Relaxed structures from a DFT study of In on Hf's site near the interface of amorphous HfO2 on amorphous InGa3Zn2O8

They can include metastable forms and reference structures, such as a clean host or a free molecule. Learned potentials proposed many of the starting structures, and made any amorphous part.

A periodic cell (Ga30Hf39In11O160Zn20, charge -1), relaxed in r2SCAN:
260
Lattice="11 0 0 0 11 0 0 0 25.96" pbc="T T T"
O 6.3 8.384 0.027
Ga 0.897 4.851 0.185
O 0.633 1.316 0.368
Ga 1.83 9.343 0.542
O 4.531 5.747 0.746
O 4.29 10.986 0.659
O 0.572 8.025 0.816
O 3.468 8.452 0.908
Zn 4.77 1.888 0.968
O 10.291 5.83 0.958
In 9.733 2.435 1.08
O 7.708 9.945 1.35
Zn 7.286 0.845 1.719
O 1.845 5.497 1.69
O 7.193 5.861 1.716
Zn 7.093 7.96 1.793
In 9.798 9.811 1.829
O 1.051 10.351 1.932
Ga 1.407 1.287 2.112
O 6.217 2.619 2.142
Zn 5.708 4.572 2.058
Ga 4.513 9.768 2.082
O 3.163 2.019 2.17
Ga 0.521 6.766 2.275
O 9.055 7.77 2.344
O 0.595 3.021 2.382
In 3.482 6.76 2.45
O 9.353 0.861 2.471
Ga 8.91 5.608 2.529
O 8.909 3.72 2.556
Zn 2.636 3.831 2.691
O 5.24 8.075 2.862
O 5.781 0.056 2.98
O 1.722 7.85 3.164
O 4.246 4.888 3.374
O 3.36 10.161 3.475
Zn 7.55 2.878 3.614
O 10.603 5.792 3.569
Zn 4.066 1.011 3.692
Ga 1.521 9.663 3.723
Ga 0.166 4.058 3.879
O 10.311 9.642 3.987
O 1.186 0.755 4.054
O 8.185 6.042 4.295
In 10.095 0.799 4.497
In 9.067 7.946 4.491
Ga 6.758 10.65 4.464
O 1.9 4.247 4.565
Ga 5.457 7.88 4.709
O 7.11 8.885 4.694
O 8.031 0.972 4.933
O 3.476 6.886 4.871
O 10.234 2.964 5.029
O 6.617 3.551 5.106
Ga 3.467 5.036 5.151
O 3.699 1.98 5.254
Ga 7.221 5.186 5.558
O 1.625 9.326 5.582
O 5.903 6.438 5.718
O 5.873 0.252 5.962
In 1.91 1.274 6
Ga 2.754 8.021 6.102
Zn 5.074 2.898 6.175
O 4.568 8.697 6.321
O 10.826 0.343 6.545
O 9.737 7.907 6.456
Zn 0.015 9.329 6.663
Ga 7.472 1.114 6.76
Ga 10.428 3.404 6.798
O 4.083 4.531 6.825
Ga 4.733 10.389 7.087
O 1.057 2.681 7.293
O 7.935 5.184 7.284
O 10.522 5.157 7.271
O 3.027 0.034 7.375
Zn 5.64 7.24 7.407
O 6.324 2.318 7.574
O 9.094 2.315 7.584
Ga 9.108 6.621 7.617
O 2.013 7.448 7.682
O 8.328 10.759 7.774
Ga 9.951 0.619 8.216
O 7.398 7.651 8.211
Zn 0.905 5.9 8.258
O 0.369 9.848 8.642
O 5.786 10.398 8.576
In 7.684 3.604 8.706
Ga 4.193 4.678 8.756
Ga 7.437 9.424 8.835
O 4.526 6.676 8.872
Ga 2.182 10.365 8.88
Zn 1.737 2.678 9.011
O 3.751 2.877 9.103
Zn 5.502 1.503 9.159
O 10.186 6.912 9.204
Ga 2.828 7.413 9.415
O 5.984 4.635 9.536
O 3.45 9.195 9.531
O 2.347 5.487 9.558
O 1.936 0.8 9.954
Ga 10.696 8.72 10.007
O 9.942 1.008 10.05
O 7.179 2.049 10.109
O 8.916 9.357 10.115
In 6.332 6.635 10.154
O 8.819 4.172 10.476
O 6.398 8.825 10.461
O 1.329 7.876 10.569
O 4.823 0.695 10.731
Ga 9.542 5.871 10.679
Ga 4.843 9.879 10.662
O 1.128 3.176 10.75
Ga 8.322 0.91 10.988
In 3.35 2.062 11.133
Zn 0.535 0.48 11.198
O 8.146 6.884 11.166
Ga 1.837 4.867 11.379
O 3.524 4.088 11.635
Zn 7.281 3.455 11.658
O 10.975 5.346 11.659
Ga 7.918 8.817 11.677
O 0.053 9.627 11.824
O 5.164 6.63 11.87
In 10.345 3.099 12.07
O 7.63 10.689 12.176
O 4.458 9.347 12.363
O 8.439 2.051 12.494
Ga 4.787 5.013 12.523
Ga 1.123 8.077 12.472
O 2.074 6.361 12.77
O 2.913 1.051 12.866
O 0.109 1.273 12.923
O 6.074 3.831 13.031
Zn 5.67 8.049 13.164
O 1.233 3.743 13.346
O 10.573 7.44 13.374
O 7.575 8.255 13.373
Zn 10.322 10.428 13.447
Zn 3.421 10.275 13.583
O 9.607 4.251 13.716
Hf 0.189 5.531 13.836
O 2.106 8.659 14.019
Hf 7.397 0.83 14.064
Hf 1.793 2.036 14.159
O 4.229 5.267 14.298
Zn 8.971 7.563 14.517
Hf 3.126 6.928 14.65
O 8.834 10.682 14.718
O 5.715 1.865 14.877
O 4.885 7.893 14.919
O 0.273 10.51 15.119
Hf 5.323 3.811 15.169
O 6.139 10.466 15.174
O 8.533 2.139 15.293
O 1.605 5.702 15.299
O 3.002 10.9 15.371
O 3.168 2.89 15.453
O 7.048 4.912 15.561
O 10.008 5.929 15.567
Hf 8.893 4.151 15.684
O 0.673 1.91 15.836
Hf 9.949 0.821 16.093
Hf 1.539 9.438 16.149
O 8.004 7.798 16.153
Hf 4.731 0.585 16.273
Hf 6.191 8.733 16.334
O 2.655 7.659 16.562
O 10.952 8.085 16.748
O 10.966 4.043 16.943
Hf 0.614 6.168 17.016
Hf 1.886 2.999 17.172
O 5.296 3.975 17.155
O 4.698 9.749 17.365
O 9.957 10.388 17.545
O 8.428 4.309 17.649
O 5.452 7.194 17.563
O 6.024 1.196 17.682
O 3.494 1.766 17.83
Hf 6.779 5.591 17.808
Hf 9.065 8.478 17.797
O 9.559 1.851 17.86
O 7.339 9.534 17.938
O 2.1 10.109 17.892
O 2.153 4.861 17.983
Hf 3.649 8.112 18.38
O 1.066 1.837 18.658
O 8.183 6.812 18.713
Hf 10.065 3.653 18.817
Hf 5.288 2.799 18.852
O 10.743 5.764 18.851
O 1.67 7.567 19.023
Hf 2.679 0.513 19.334
Hf 10.123 0.468 19.255
In 6.523 10.975 19.336
O 6.058 4.793 19.454
O 3.834 6.466 19.641
O 10.106 8.379 19.576
O 6.962 2.215 19.861
Hf 1.794 5.66 19.893
O 4.615 1.008 20.041
O 3.487 9.457 19.994
O 8.848 4.515 20.186
O 0.803 10.752 20.174
O 8.518 10.775 20.195
O 0.723 3.958 20.315
O 4.134 3.468 20.417
Hf 9.447 6.458 20.42
O 9.862 2.128 20.469
Hf 0.885 8.755 20.537
Hf 4.748 5.335 21.142
O 6.232 9.758 21.083
O 2.349 1.607 21.165
Hf 7.685 3.294 21.329
O 0.392 6.76 21.282
O 8.105 7.667 21.361
Hf 0.566 2.366 21.517
O 2.672 5.604 21.726
Hf 4.433 9.059 21.827
Hf 8.171 9.615 21.858
Hf 4.224 2.014 21.977
O 6.631 4.899 21.993
O 5.324 7.179 22.017
O 10.334 9.449 21.983
O 2.309 8.437 22.075
O 9.117 5.612 22.432
O 6.236 2.153 22.536
O 4.206 10.965 22.517
O 4.241 3.977 22.891
Hf 7.257 6.651 22.94
O 8.724 2.788 23.013
O 0.486 3.501 23.147
Hf 1.664 6.771 23.051
O 0.443 0.95 23.232
O 8.721 10.752 23.537
O 7.28 8.665 23.558
Hf 10.721 10.164 23.778
Hf 9.652 4.391 23.92
O 3.185 1.717 24.047
O 0.376 8.203 23.988
O 4.301 8.917 24.006
Hf 7.116 2.183 24.411
O 3.127 6.355 24.398
O 0.344 5.79 24.514
O 5.82 5.952 24.481
Hf 3.94 10.857 24.54
O 6.085 0.288 24.687
Hf 1.282 2.184 24.656
O 8.544 6.477 24.71
Hf 4.155 4.473 24.765
O 1.925 10.282 24.944
O 8.05 3.886 25.138
Hf 7.523 9.952 25.171
Hf 4.656 7.454 25.343
O 5.433 3.002 25.407
Hf 10.223 7.348 25.395
O 10.702 3.497 25.547
O 2.354 3.824 25.484
O 9.635 9.397 25.546
Zn 7.218 5.468 25.818
O 8.213 1.24 25.906

A periodic cell (Ga30Hf39In11O160Zn20, charge +1), relaxed in r2SCAN:
260
Lattice="11 0 0 0 11 0 0 0 25.96" pbc="T T T"
O 6.296 8.387 0.025
Ga 0.84 4.85 0.231
O 0.59 1.324 0.373
Ga 1.812 9.337 0.558
O 4.298 10.983 0.65
O 4.507 5.724 0.725
O 0.574 7.999 0.795
O 3.459 8.45 0.911
Zn 4.768 1.883 0.996
O 10.254 5.831 0.974
In 9.7 2.443 1.09
O 7.672 9.977 1.354
Zn 7.261 0.874 1.737
O 1.824 5.509 1.707
O 7.17 5.863 1.715
Zn 7.075 7.966 1.807
In 9.768 9.835 1.848
O 1.015 10.355 1.926
Ga 1.38 1.298 2.12
Zn 5.728 4.57 2.141
Ga 4.501 9.773 2.092
O 3.141 2.022 2.162
O 6.208 2.619 2.155
Ga 0.497 6.778 2.289
O 9.039 7.794 2.327
O 0.571 3.043 2.373
O 9.319 0.876 2.474
Ga 8.885 5.603 2.543
In 3.454 6.773 2.473
O 8.868 3.721 2.554
Zn 2.628 3.834 2.703
O 5.226 8.077 2.86
O 5.752 0.063 2.99
O 1.692 7.87 3.166
O 4.231 4.905 3.374
O 3.328 10.172 3.46
O 10.576 5.8 3.577
Zn 4.039 1.013 3.701
Zn 7.559 2.849 3.657
Ga 1.491 9.679 3.727
Ga 0.163 4.072 3.889
O 1.163 0.77 4.047
O 10.29 9.659 3.992
O 8.152 6.064 4.288
In 10.078 0.814 4.507
In 9.054 7.957 4.49
Ga 6.738 10.664 4.472
O 1.895 4.261 4.565
Ga 5.451 7.89 4.711
O 7.099 8.899 4.684
O 8.01 1 4.928
O 3.459 6.899 4.863
O 10.217 2.98 5.028
O 6.582 3.575 5.094
Ga 3.459 5.051 5.164
O 3.679 1.988 5.255
Ga 7.203 5.198 5.562
O 1.616 9.35 5.586
O 5.883 6.447 5.722
O 5.868 0.264 5.975
In 1.897 1.27 6.006
Ga 2.744 8.04 6.097
Zn 5.058 2.9 6.18
O 4.561 8.709 6.318
O 10.814 0.352 6.541
O 9.731 7.917 6.45
Zn 0.005 9.339 6.665
Ga 7.464 1.127 6.769
Ga 10.422 3.414 6.801
O 4.073 4.537 6.834
Ga 4.727 10.395 7.095
O 1.044 2.679 7.296
O 7.925 5.194 7.284
O 10.516 5.165 7.28
O 3.025 0.045 7.383
Zn 5.639 7.26 7.409
O 6.318 2.335 7.579
O 9.085 2.326 7.586
Ga 9.108 6.628 7.609
O 2.014 7.454 7.679
O 8.324 10.774 7.782
Ga 9.948 0.636 8.214
Zn 0.913 5.904 8.249
O 7.399 7.661 8.215
O 0.367 9.872 8.646
O 5.781 10.404 8.586
In 7.679 3.616 8.708
Ga 4.198 4.685 8.761
Ga 7.44 9.433 8.835
O 4.535 6.681 8.877
Ga 2.183 10.373 8.886
Zn 1.75 2.692 9.003
O 3.76 2.882 9.11
Zn 5.501 1.504 9.159
O 10.184 6.93 9.196
Ga 2.835 7.417 9.406
O 3.45 9.202 9.535
O 5.986 4.635 9.573
O 2.357 5.489 9.558
O 1.953 0.812 9.964
Ga 10.702 8.726 9.996
O 9.933 1.036 10.054
O 7.173 2.063 10.117
O 8.926 9.379 10.128
In 6.338 6.645 10.153
O 8.822 4.179 10.494
O 6.402 8.829 10.464
O 1.332 7.877 10.557
O 1.115 3.189 10.739
Ga 9.541 5.89 10.663
Ga 4.849 9.881 10.655
O 4.846 0.697 10.752
Ga 8.311 0.909 10.981
In 3.367 2.052 11.127
Zn 0.522 0.506 11.171
O 8.15 6.895 11.175
Ga 1.844 4.869 11.371
O 10.979 5.382 11.649
Zn 7.244 3.441 11.658
O 3.527 4.072 11.656
Ga 7.92 8.823 11.671
O 0.106 9.651 11.819
O 5.184 6.623 11.885
In 10.312 3.131 12.004
O 7.61 10.698 12.176
O 4.457 9.34 12.362
O 8.432 2.051 12.499
Ga 4.803 5.003 12.516
Ga 1.166 8.093 12.451
O 2.097 6.381 12.765
O 2.938 1.069 12.901
O 0.117 1.314 12.91
O 6.08 3.825 13.086
Zn 5.675 8.055 13.16
O 1.247 3.813 13.297
O 10.605 7.486 13.377
O 7.574 8.277 13.372
Zn 10.407 10.425 13.442
Zn 3.417 10.281 13.566
O 9.627 4.258 13.707
Hf 0.198 5.571 13.81
Hf 7.438 0.816 14.039
O 2.136 8.653 14.035
Hf 1.758 2.108 14.076
O 4.255 5.269 14.3
Zn 9.005 7.629 14.473
Hf 3.155 6.925 14.646
O 8.89 10.671 14.666
O 5.729 1.834 14.907
O 4.932 7.875 14.948
O 0.327 10.483 15.144
Hf 5.276 3.787 15.179
O 8.567 2.115 15.28
O 1.631 5.718 15.282
O 6.233 10.417 15.261
O 3.158 2.92 15.421
O 3.138 10.77 15.426
O 10.037 5.928 15.562
Hf 8.964 4.116 15.663
O 7.045 4.804 15.716
O 0.685 1.908 15.776
Hf 9.977 0.787 16.063
O 8.07 7.808 16.128
Hf 4.823 0.503 16.245
Hf 1.598 9.403 16.163
Hf 6.24 8.609 16.363
O 2.73 7.63 16.605
O 0.01 8.067 16.803
O 0.015 4.034 16.9
Hf 0.635 6.135 16.993
Hf 1.884 2.992 17.098
O 5.104 4.067 17.193
O 4.828 9.712 17.515
O 8.6 4.341 17.64
O 5.535 7.087 17.617
O 9.917 10.374 17.551
O 6.014 1.246 17.755
O 3.42 1.723 17.784
O 9.616 1.876 17.815
Hf 6.86 5.342 17.845
Hf 9.099 8.411 17.809
O 2.11 10.119 17.899
O 2.16 4.829 17.989
O 7.394 9.448 18.022
Hf 3.736 7.977 18.434
O 1.029 1.789 18.626
Hf 5.059 2.746 18.744
O 8.173 6.716 18.721
Hf 10.184 3.663 18.831
O 10.794 5.774 18.869
O 1.762 7.57 19.124
Hf 10.216 0.522 19.183
In 6.15 10.662 19.216
Hf 2.641 0.479 19.325
O 6.593 3.92 19.342
O 10.063 8.396 19.612
O 3.925 6.297 19.683
Hf 1.81 5.637 19.91
O 4.596 1.043 20.02
O 3.638 9.418 19.973
O 7.551 1.15 20.141
O 8.96 4.46 20.25
O 0.824 10.723 20.172
O 0.788 3.933 20.317
O 8.53 0.068 20.395
O 9.93 2.146 20.426
O 4.209 3.528 20.453
Hf 9.427 6.439 20.45
Hf 0.838 8.726 20.585
O 2.341 1.637 21.139
O 6.23 9.727 21.104
Hf 7.665 3.18 21.185
O 0.369 6.76 21.304
Hf 4.624 5.331 21.411
O 8.066 7.668 21.351
Hf 0.56 2.367 21.564
O 2.6 5.605 21.796
O 6.634 4.901 21.86
Hf 4.402 9.057 21.879
Hf 8.11 9.593 21.93
Hf 4.176 2.025 22.02
O 10.272 9.487 21.983
O 5.287 7.187 22.082
O 2.292 8.453 22.083
O 6.21 2.191 22.415
O 9.115 5.681 22.445
O 4.186 10.98 22.514
O 8.682 2.859 22.903
Hf 7.256 6.622 22.944
O 4.19 3.973 22.976
Hf 1.609 6.796 23.12
O 0.415 0.965 23.24
O 0.465 3.526 23.162
O 7.3 8.654 23.577
O 8.682 10.785 23.564
Hf 10.678 10.185 23.802
Hf 9.621 4.411 23.907
O 3.138 1.72 24.034
O 0.307 8.219 23.981
O 4.276 8.934 24.033
Hf 7.091 2.178 24.358
O 3.107 6.368 24.405
O 0.311 5.805 24.541
O 5.806 5.94 24.468
O 6.055 0.299 24.627
Hf 3.903 10.87 24.56
Hf 1.245 2.203 24.683
O 8.52 6.441 24.722
Hf 4.125 4.476 24.891
O 1.895 10.282 24.955
O 8.002 3.874 25.074
Hf 7.493 9.99 25.208
O 5.412 2.969 25.386
Hf 10.174 7.359 25.424
Hf 4.652 7.46 25.355
O 10.648 3.507 25.543
O 2.311 3.822 25.529
O 9.606 9.413 25.561
Zn 7.19 5.439 25.829
O 8.159 1.256 25.88

A periodic cell (Ga30Hf39In11O160Zn20, net moment 1 μB), relaxed in r2SCAN:
260
Lattice="11 0 0 0 11 0 0 0 25.96" pbc="T T T"
O 6.305 8.382 0.012
Ga 0.837 4.846 0.236
O 0.595 1.325 0.363
Ga 1.816 9.334 0.555
O 4.296 10.985 0.639
O 4.504 5.727 0.707
O 0.599 7.976 0.77
O 3.466 8.452 0.9
Zn 4.773 1.883 1.003
O 10.254 5.825 0.967
In 9.7 2.447 1.092
O 7.669 9.98 1.344
Zn 7.267 0.877 1.742
O 1.828 5.508 1.702
O 7.167 5.866 1.713
Zn 7.076 7.971 1.81
In 9.767 9.841 1.85
O 1.011 10.351 1.911
Ga 1.379 1.298 2.118
O 6.219 2.615 2.147
Ga 4.502 9.776 2.089
O 3.14 2.025 2.153
Zn 5.752 4.561 2.18
Ga 0.5 6.779 2.285
O 9.047 7.796 2.308
O 0.567 3.049 2.36
O 9.316 0.88 2.469
O 8.86 3.725 2.546
Ga 8.884 5.605 2.544
In 3.456 6.775 2.478
Zn 2.636 3.834 2.704
O 5.228 8.079 2.851
O 5.747 0.062 2.984
O 1.692 7.876 3.153
O 4.235 4.91 3.369
O 3.32 10.175 3.447
O 10.577 5.802 3.57
Zn 4.034 1.012 3.702
Zn 7.579 2.826 3.671
Ga 1.484 9.683 3.726
Ga 0.166 4.074 3.887
O 1.164 0.774 4.034
O 10.3 9.66 3.984
O 8.149 6.073 4.279
In 10.08 0.815 4.514
In 9.06 7.962 4.49
Ga 6.738 10.672 4.47
O 1.899 4.264 4.555
Ga 5.456 7.9 4.708
O 7.105 8.905 4.668
O 8.006 1.018 4.92
O 3.451 6.9 4.859
O 10.21 2.988 5.023
O 6.566 3.592 5.068
O 3.682 1.997 5.248
Ga 3.462 5.053 5.167
Ga 7.202 5.204 5.556
O 1.616 9.352 5.584
O 5.88 6.453 5.718
O 5.874 0.262 5.98
In 1.9 1.276 6.007
Ga 2.745 8.042 6.1
Zn 5.063 2.906 6.175
O 4.562 8.712 6.317
O 10.82 0.361 6.544
O 9.73 7.928 6.453
Zn 0.007 9.348 6.672
Ga 7.469 1.132 6.772
Ga 10.421 3.422 6.799
O 4.074 4.539 6.838
Ga 4.729 10.397 7.101
O 1.054 2.707 7.288
O 7.916 5.201 7.282
O 10.512 5.179 7.266
O 3.029 0.052 7.389
Zn 5.641 7.263 7.409
O 6.318 2.342 7.577
O 9.089 2.333 7.591
Ga 9.108 6.631 7.606
O 2.017 7.46 7.686
O 8.327 10.78 7.791
Ga 9.953 0.644 8.224
Zn 0.918 5.904 8.239
O 7.398 7.665 8.226
O 5.779 10.408 8.599
In 7.681 3.623 8.708
O 0.365 9.879 8.655
Ga 4.2 4.683 8.764
Ga 7.442 9.438 8.842
O 4.539 6.679 8.882
Ga 2.184 10.377 8.887
Zn 1.745 2.689 9.003
O 3.759 2.88 9.118
Zn 5.496 1.505 9.158
O 10.185 6.932 9.199
Ga 2.838 7.419 9.412
O 3.45 9.205 9.546
O 5.986 4.627 9.603
O 2.356 5.491 9.563
O 1.956 0.812 9.976
Ga 10.702 8.722 9.995
O 9.928 1.05 10.074
O 7.17 2.062 10.117
O 8.928 9.385 10.144
In 6.343 6.647 10.154
O 8.824 4.176 10.509
O 6.403 8.83 10.478
O 1.333 7.88 10.567
O 1.109 3.19 10.742
Ga 9.541 5.892 10.661
Ga 4.851 9.886 10.657
O 4.858 0.702 10.77
Ga 8.299 0.904 10.986
In 3.369 2.051 11.128
Zn 0.517 0.506 11.175
O 8.153 6.894 11.192
Ga 1.838 4.87 11.363
Zn 7.22 3.438 11.645
O 3.517 4.071 11.67
O 10.981 5.392 11.655
Ga 7.921 8.819 11.68
O 0.111 9.656 11.835
O 5.186 6.625 11.892
In 10.295 3.13 11.987
O 7.604 10.695 12.192
O 4.452 9.343 12.367
O 8.408 2.051 12.51
Ga 4.8 5.005 12.514
Ga 1.165 8.099 12.456
O 2.098 6.388 12.776
O 2.936 1.075 12.911
O 0.108 1.323 12.921
O 6.072 3.822 13.095
Zn 5.67 8.059 13.159
O 1.248 3.821 13.302
O 10.61 7.491 13.394
O 7.568 8.28 13.386
Zn 10.401 10.428 13.446
Zn 3.412 10.287 13.566
O 9.627 4.257 13.708
Hf 0.198 5.571 13.808
Hf 7.437 0.82 14.037
O 2.135 8.657 14.048
Hf 1.746 2.114 14.07
O 4.253 5.27 14.303
Zn 9.004 7.63 14.473
Hf 3.152 6.922 14.645
O 8.888 10.675 14.674
O 5.726 1.829 14.91
O 4.93 7.872 14.953
Hf 5.269 3.783 15.174
O 0.324 10.483 15.151
O 8.568 2.118 15.287
O 1.631 5.715 15.285
O 6.231 10.413 15.268
O 3.157 2.921 15.424
O 3.14 10.764 15.433
O 10.038 5.925 15.567
Hf 8.959 4.118 15.656
O 7.04 4.804 15.716
O 0.687 1.906 15.78
Hf 9.976 0.789 16.065
O 8.069 7.802 16.132
Hf 4.824 0.499 16.246
Hf 1.599 9.402 16.16
Hf 6.239 8.605 16.36
O 2.727 7.625 16.61
O 0.009 8.066 16.805
O 0.018 4.03 16.902
Hf 0.636 6.135 16.992
Hf 1.886 2.99 17.097
O 5.104 4.063 17.194
O 4.83 9.707 17.52
O 8.6 4.339 17.637
O 5.535 7.083 17.62
O 9.915 10.373 17.554
O 6.015 1.243 17.757
O 3.421 1.72 17.786
O 9.614 1.873 17.819
Hf 6.859 5.338 17.843
Hf 9.099 8.409 17.809
O 2.113 10.114 17.901
O 2.162 4.827 17.989
O 7.394 9.444 18.024
Hf 3.735 7.975 18.434
O 1.029 1.781 18.625
Hf 5.059 2.743 18.744
O 8.172 6.712 18.719
Hf 10.183 3.661 18.828
O 10.793 5.772 18.867
O 1.761 7.569 19.125
Hf 10.22 0.519 19.183
In 6.15 10.658 19.218
Hf 2.643 0.475 19.325
O 6.596 3.913 19.338
O 10.063 8.393 19.611
O 3.922 6.296 19.684
Hf 1.809 5.635 19.908
O 4.596 1.04 20.019
O 3.638 9.416 19.974
O 7.553 1.147 20.137
O 8.959 4.457 20.246
O 0.827 10.719 20.173
O 0.788 3.929 20.31
O 8.532 0.064 20.392
O 9.929 2.143 20.427
Hf 9.427 6.435 20.448
O 4.212 3.528 20.452
Hf 0.838 8.723 20.588
O 2.342 1.639 21.135
O 6.232 9.726 21.106
Hf 7.665 3.177 21.185
O 0.368 6.755 21.301
O 8.066 7.665 21.345
Hf 4.622 5.329 21.416
Hf 0.56 2.366 21.563
O 2.595 5.598 21.794
O 6.634 4.899 21.854
Hf 4.402 9.055 21.881
Hf 8.114 9.588 21.928
Hf 4.175 2.024 22.022
O 10.276 9.485 21.979
O 5.289 7.185 22.077
O 2.292 8.447 22.081
O 6.209 2.188 22.406
O 9.115 5.678 22.438
O 4.182 10.979 22.509
O 8.679 2.861 22.902
Hf 7.258 6.619 22.943
O 4.191 3.972 22.976
Hf 1.606 6.788 23.122
O 0.414 0.965 23.233
O 0.462 3.529 23.155
O 7.31 8.648 23.573
O 8.688 10.78 23.556
Hf 10.684 10.18 23.803
Hf 9.617 4.415 23.912
O 3.136 1.717 24.025
O 0.299 8.211 23.971
O 4.279 8.933 24.028
Hf 7.088 2.175 24.357
O 3.113 6.37 24.392
O 0.309 5.801 24.536
O 5.811 5.938 24.457
O 6.054 0.293 24.612
Hf 3.899 10.867 24.558
Hf 1.244 2.205 24.678
O 8.524 6.425 24.715
Hf 4.127 4.478 24.898
O 1.89 10.272 24.941
O 7.999 3.87 25.076
Hf 7.496 9.994 25.206
O 5.411 2.963 25.375
Hf 10.172 7.358 25.426
Hf 4.656 7.459 25.358
O 10.647 3.503 25.535
O 2.309 3.824 25.518
O 9.61 9.41 25.553
Zn 7.183 5.434 25.832
O 8.159 1.246 25.863
